product complex of the gas-phase protolysis Hf(N(CH3)2)4 + (CH3)3CNH2 → Hf((CH3)3CNH)(N(CH3)2)3 + HN(CH3)2, in the singlet electronic state | r2SCAN-D4//ωB97X-D3(BJ) (remark: not checked against measurements) | ΔH(298 K) relative to separated reactants -59.3 kJ/mol
the product complex of the gas-phase protolysis TiH2I2 + H2 → TiH3I + HI, singlet | PW6B95-D3(BJ)//ωB97X-D3(BJ) (remark: not checked against measurements) | ΔH(298 K) relative to separated reactants 151.1 kJ/mol